Calculated properties

TlK2NaBr4 (space group Cmmm) by AM05 (remark: doubtful: it includes the strain energy of another functional's geometry) => energy of mixing from NaTl3Br4 and NaK3Br4 in the Cmmm structure -2.724 meV/atom
Tl2KNaBr4 (space group Cmmm) by HSE06 (remark: doubtful: it includes the strain energy of another functional's geometry) => energy of mixing from NaTl3Br4 and NaK3Br4 in the Cmmm structure 0.437 meV/atom